Q: What does r²SCAN give for orthorhombic Ti3NSe in Cmcm?
A: The ε2^inter(0.5 eV) is 47, the ε2^inter(0.75 eV) is 49, the ε2^inter(1 eV) is 47, the ε2^inter(1.25 eV) is 34, the ε2^inter(1.5 eV) is 26 and the ε2^inter(2 eV) is 21.

Q: What does r²SCAN give for CaLa3Pt2 in Pmc21?
A: The ε2^inter(3 eV) is 5.8 and the ε2^inter(5 eV) is 9.0.

Task: estimate the r²SCAN result for tetragonal CoSi4 in I4/mmm.
Answer: ε2^inter(0.5 eV) 38, ε2^inter(0.75 eV) 30, ε2^inter(1 eV) 26, ε2^inter(1.25 eV) 27, ε2^inter(1.5 eV) 25 and ε2^inter(2 eV) 16

Q: What does r²SCAN give for orthorhombic Y2ZnAl3 in Fmmm?
A: The ε2^inter(0.5 eV) is 28, the ε2^inter(0.75 eV) is 22, the ε2^inter(1 eV) is 19, the ε2^inter(1.25 eV) is 23, the ε2^inter(1.5 eV) is 21 and the ε2^inter(2 eV) is 14.

Q: What does r²SCAN give for tetragonal FeCoRh2 in P4/mmm?
A: The ε2^inter(0.5 eV) is 30, the ε2^inter(0.75 eV) is 41, the ε2^inter(1 eV) is 49, the ε2^inter(1.25 eV) is 35, the ε2^inter(1.5 eV) is 26 and the ε2^inter(2 eV) is 23.

Task: estimate the r²SCAN result for tetragonal Sr2Cu4AgGe3 in P-4m2.
Answer: ε2^inter(3 eV) 8.1 and ε2^inter(5 eV) 6.4

Task: estimate the r²SCAN result for tetragonal Pd2ZnAl4 in P4/mmm.
Answer: ε2^inter(3 eV) 14 and ε2^inter(5 eV) 5.6

Q: What does r²SCAN give for tetragonal YRh2Si2 in P4/nmm?
A: The ε2^inter(3 eV) is 9.0 and the ε2^inter(5 eV) is 7.4.

Task: estimate the r2SCAN+rVV10 result for hexagonal TaWSe4 in P-6m2.
Answer: ε2^inter(3 eV) 13 and ε2^inter(5 eV) 12

Task: estimate the r²SCAN result for tetragonal CeRu2P2 in I4/mmm.
Answer: ε2^inter(3 eV) 13 and ε2^inter(5 eV) 11

Q: What does r²SCAN give for orthorhombic Ca2ZnN in Cmcm?
A: The ε2^inter(0.5 eV) is 3.8, the ε2^inter(0.75 eV) is 16, the ε2^inter(1 eV) is 13, the ε2^inter(1.25 eV) is 6.9, the ε2^inter(1.5 eV) is 6.6 and the ε2^inter(2 eV) is 11.

Task: estimate the r²SCAN result for Rh3Zn in Cmmm.
Answer: ε2^inter(0.5 eV) 178, ε2^inter(0.75 eV) 84, ε2^inter(1 eV) 57, ε2^inter(1.25 eV) 46, ε2^inter(1.5 eV) 33 and ε2^inter(2 eV) 20

Q: What does r²SCAN give for La2Cu2Zn15 in R-3m?
A: The ε2^inter(3 eV) is 11 and the ε2^inter(5 eV) is 6.6.

Q: What does r²SCAN give for tetragonal TaVRu in I4mm?
A: The ε2^inter(3 eV) is 26 and the ε2^inter(5 eV) is 13.

Task: estimate the r²SCAN result for HfIrPtZn in F-43m.
Answer: ε2^inter(0.5 eV) 88, ε2^inter(0.75 eV) 35, ε2^inter(1 eV) 35, ε2^inter(1.25 eV) 19, ε2^inter(1.5 eV) 15 and ε2^inter(2 eV) 11

Task: estimate the r²SCAN result for monoclinic Sr3Au2P4 in C2/m.
Answer: ε2^inter(0.5 eV) 29, ε2^inter(0.75 eV) 13, ε2^inter(1 eV) 8.2, ε2^inter(1.25 eV) 7.8, ε2^inter(1.5 eV) 8.9 and ε2^inter(2 eV) 13

Q: What does r²SCAN give for tetragonal Zr2MoIr in P4/mmm?
A: The ε2^inter(0.5 eV) is 94, the ε2^inter(0.75 eV) is 47, the ε2^inter(1 eV) is 30, the ε2^inter(1.25 eV) is 26, the ε2^inter(1.5 eV) is 25 and the ε2^inter(2 eV) is 23.

Q: What does r2SCAN+rVV10 give for orthorhombic CsGaSnTe3 in Cmcm?
A: The ε2^inter(3 eV) is 9.1 and the ε2^inter(5 eV) is 8.6.

Task: estimate the r²SCAN result for Lu2Ir3Si5 in Ibam.
Answer: ε2^inter(0.5 eV) 75, ε2^inter(0.75 eV) 41, ε2^inter(1 eV) 26, ε2^inter(1.25 eV) 18, ε2^inter(1.5 eV) 19 and ε2^inter(2 eV) 13

Task: estimate the r²SCAN result for tetragonal LaZrTi in P4/nmm.
Answer: ε2^inter(3 eV) 12 and ε2^inter(5 eV) 5.5

Task: estimate the r2SCAN+rVV10 result for hexagonal SrAgBi in P6_3/mmc.
Answer: ε2^inter(0.5 eV) 6.2, ε2^inter(0.75 eV) 5.4, ε2^inter(1 eV) 6.5, ε2^inter(1.25 eV) 7.2, ε2^inter(1.5 eV) 6.5 and ε2^inter(2 eV) 12

Q: What does r²SCAN give for monoclinic Sr2ZnIn2 in C2/m?
A: The ε2^inter(3 eV) is 11 and the ε2^inter(5 eV) is 4.1.

Q: What does r²SCAN give for monoclinic PdAu6Al2 in C2/m?
A: The ε2^inter(0.5 eV) is 98, the ε2^inter(0.75 eV) is 63, the ε2^inter(1 eV) is 38, the ε2^inter(1.25 eV) is 19, the ε2^inter(1.5 eV) is 14 and the ε2^inter(2 eV) is 12.

Task: estimate the r²SCAN result for Nb3GaSi in Cmmm.
Answer: ε2^inter(0.5 eV) 64, ε2^inter(0.75 eV) 45, ε2^inter(1 eV) 36, ε2^inter(1.25 eV) 30, ε2^inter(1.5 eV) 25 and ε2^inter(2 eV) 21